formula  case  functional  remark  result
an O vacancy with added N near the interface of amorphous SiO2 on amorphous InGaZnO4 (model 2)  6.6 Å into the amorphous InGaZnO4 from interface 1  TASK  one site in one model; shallow levels aren't counted; the passivant doesn't stay bonded at the defect; the defect moves or rebonds away from this site; includes a wider rearrangement of the stack; a more oxidized form may be more stable  preferred charge state for a Fermi level at the valence band top of amorphous InGaZnO$_{4}$ 5 e
single oxygen vacancy flanked by 2 N that substitute for 2 O, near the interface of amorphous Al$_{2}$O$_{3}$ on amorphous InGaZnO$_{4}$  at a depth of 0.2 Å in amorphous InGaZnO$_{4}$ from interface 1  hybrid DFT (HSE06)  one site in one model; shallow levels aren't counted; involves a charge at which two N have bonded as N2 or its anion; the defect moves or rebonds away from this site; includes a wider rearrangement of the stack; its depth differs with its charge  preferred charge state for a Fermi level at the valence band top of amorphous InGaZnO$_{4}$ 6 e; stable charge state at the CBM of amorphous InGaZnO$_{4}$ 3 e